First-principles data

Crystal; Case; Functional; Remark; Longitudinal surface stress along the 6.76 Å edge of the surface cell (negative if compressive) [N/m]; Surface stress τ transverse to the 6.76 Å unit-cell edge (τ > 0 tensile) [N/m]; Shear surface stress along the 6.76 Å cell edge (absolute value) [N/m]
unsupported (-111) nanosheet comprising 8 cationic layers of m-ZrO2 (P21/c); without adsorbed species; r2SCAN+rVV10; not checked against measurements; 3.67; 2.19; 0.15